First-principles data

transition-state theory on r2SCAN+rVV10 gives the reaction Cl* + H* → HCl(g) (recombinative desorption; both atoms leave one Ge atom) with both atoms from the first of two neighbouring top atoms that aren't dimerised (GeH-Cl and GeH-H) on H-terminated Si(001)-(2×1) with one monolayer of Ge on top, bare only at the reaction site (in-plane supercell area 2.36 nm²) (remark: this method missed its lab check on barriers) a log10 of the rate constant in s⁻¹ at 400 °C of 0.4, a log10 of the rate constant in s⁻¹ at 600 °C of 3.5, a log10 of the rate constant in s⁻¹ at 800 °C of 5.4 and a log10 of the rate constant in s⁻¹ at 1000 °C of 6.8.
transition-state theory on ωB97M-V//r2SCAN+rVV10 predicts that the reaction Si3H8(g) + H* → SiH3* + Si2H6(g) (exchange with a surface group; the molecule's Si atom gives one of its own H atoms to the leaving group, and takes the surface's) at a surface Si atom on Si(001)-(2×1):H at an in-plane strain of −3.0% (in-plane supercell area 2.22 nm²) (remark: not checked against measurements; a higher saddle may lie on the way; a lower path may exist) has a log10 k_ads→TS (k in s⁻¹) at 800 °C of 3.8 and a log10 k_ads→TS (k in s⁻¹) at 1000 °C of 5.3.